Computed values

## tetragonal YCo2Si2 in I4/mmm
DFT (r2SCAN) results
remark: not checked against measurements
PDOS_Si-s(EF)/ΣPDOS(EF): 2 %
Si-p fraction of the projected DOS at the Fermi energy: 16 %
Si-d fraction of the projected DOS at the Fermi energy: 1 %

## Mg-Si codoped zincblende AlN with 25% and 25% of the cations replaced, respectively, fully relaxed, single Al24Mg12Si12N48 SQS
DFT (r2SCAN) results
remark: not checked against measurements
unit-cell dimension a: 4.391 Å

## reaction CHNH* → HCN* + H* on Si-terminated ZrSi2(021) (axes c < a < b)
optB88-vdW//rev-vdW-DF2 results
remark: not checked against measurements
reaction energy at infinite separation of the adsorbed species: -0.13 eV

## cubic BAs in F-43m, under uniaxial tension along [111], all other stress components relaxed
DFT (r2SCAN) results
smallest boron–arsenic separation at maximum stress between atoms that were neighbours at zero strain: 2.08 Å
d_max(B–As) at peak stress over pairs that are neighbors at zero strain: 2.42 Å

## AlH(CH3)2* + TiF4* → AlH(CH3)2F* + TiF3* step on the (110) surface of Al3Ti with Al termination
rev-vdW-DF2 results
transition-state Ti–F bond length for the bond being broken: 2.37 Å
Al-F separation at the saddle point for the nascent bond: 2.06 Å
absolute value of the transition-state imaginary frequency, frozen slab: 90 cm-1
q_ads(TS), net Bader charge: -2.27 e
zero-point energy correction to the forward activation energy: -0.04 eV

## O-precovered Ru(0001) (0.25 ML, hcp hollows, 2×2 overlayer), reaction SiH3(NiPr2) → SiH3* + NiPr2* (dissociative adsorption), surface supercell of 1.01 nm²
RPBE//r2SCAN+rVV10 results
remark: r2SCAN+rVV10 missed its lab check on barriers; a barrierless path may exist; other bonds change too
reverse activation energy: 0.32 eV

## low-density amorphous InGaZnO4 (4.75 g/cm³), O atom (bonded to 1 In, 1 Ga and 1 Zn; 3.21 Å from the defect) at an O vacancy holding two H (charge 0; as two H on metals; the missing O was bonded to 2 In and 1 Zn; nearest metals In at 2.1 Å, In at 2.5 Å, Zn at 2.5 Å, Zn at 2.6 Å and Zn at 3.7 Å)
HSE06 on r2SCAN geometries results
remark: such values missed their lab check; a learned potential made the glass
¹⁷O quadrupolar coupling constant C_Q: 5.84 MHz

## the second transition state in the aqueous oxidation of the Si-Si bond of Si(OH)-Si across the dimer of a nine-atom cage cut from Si(100) and capped with H (a cluster model of silicon) by peracetic acid, 3 further explicit waters, etchant at 1 mol/L, multistep oxidation; at this point: Si-O forms, Si-Si breaks and O-O breaks
ωB97M-V/SMD//B3LYP-D4 results
Wiberg bond index of the Si–Si bond to the leaving group: 0.76
partial charge on the central Si from IAO population analysis: 0.78 e
net atomic charge of the leaving Si from IAO population analysis: -0.01 e

## clean Si(001)-2×1, band of the rock of SiH3 bonded to C (mixed with the motion of the slab's own bonds; skeletal bend at C bonded to four Si; the lower in wavenumber of 2 such; one mode per cell) at the reacting site after the step SiH4(g) → SiH3* + H* (at the two atoms of one dimer (bare Si and bare C)), 2.4 nm² cell
rev-vdW-DF2 results
remark: not checked against measurements; the product may have lower forms
IR intensity per cell with the field normal to the surface: 0.0 km/mol

## Σ77 (8-23)[11-2] symmetric tilt grain boundary in fcc Cu
PBEsol + Landauer transport results
remark: the same calculation in r2SCAN missed its lab check
ASR (area-specific resistance): 0.142 fΩ m²
mean probability of electron backscattering at the interface: 14.0 %
Landauer conductance per unit area: 0.9811 ×10¹⁵ S/m²

## gas-phase dissociation toluene → CH2Ph + H
CCSD(T)//ωB97X-D3(BJ) results
remark: not checked against measurements
BDE at 0 K: 3.85 eV

## amorphous In-Ga-Zn-O (In:Ga:Zn = 3:1:1), O atom (bonded to 4 In; 3.22 Å from the defect) at an O vacancy holding two H (charge +2; as one H on metal and a hydroxyl; the missing O was bonded to 3 In; nearest metals In at 1.8 Å, In at 2.5 Å, In at 2.7 Å, Zn at 3.3 Å and In at 3.5 Å)
LAK on r2SCAN geometries results
remark: such values missed their lab check; a learned potential made the glass
¹⁷O quadrupolar coupling constant C_Q: -2.02 MHz

## cubic GaP in F-43m, Mn substituting for Ga at the (110) antiphase boundary, after a lateral shift from the ideal structure, charge state -1
r2SCAN (VASP) results
magnetic moment of the manganese atom on the lattice site closest to the fault: 4.07 μB
magnetic moment of the manganese atom at a site remote from the fault plane: 4.14 μB

## interstitial O2 molecule in a-InGaO with In:Ga = 2:1, site bordering a void, geometry at charge 0: spin-triplet O2, one O without metal bonds, the other with d(O–In) = 2.62 Å
HISS results
remark: a learned potential made the glass; not checked against measurements, and a related check on crystals missed; one site in one model
correlation energy U: -0.16 eV

## rutile SnO2 in P42/mnm, Zn on the Sn site, most stable configuration of each charge state
hybrid DFT (HSE06) results
remark: not checked against measurements
ΔV_rel (q = -2, EF = EV): 2.9 Å3
V_rel (q = -2, EF = CBM): -14.7 Å3
change in formation energy per unit tensile biaxial strain in the (001) plane for charge state -2 with the Fermi level at the valence band maximum: -63 meV/%
∂E_form/∂ε for [100] uniaxial loading with free lateral relaxation, tensile strain positive, charge -2, Fermi energy at the VBM: -13 meV/%

## interstitial O2 molecule in amorphous In-Ga-Zn oxide (In:Ga:Zn = 5:1:3), at a site beside a void where it rests at charge 0 as a triplet O2 molecule, with O bonded to Zn at 2.47 Å, In at 2.64 Å, and O bonded to Zn at 2.40 Å, Fermi level at the conduction band minimum, against O2 gas
DFT (r2SCAN) results
remark: a learned potential made the glass; not checked against measurements, and a related check on crystals missed; without dispersion; one site in one model; includes a lasting rearrangement of the glass
energy required to form the defect in charge state -1: 0.48 eV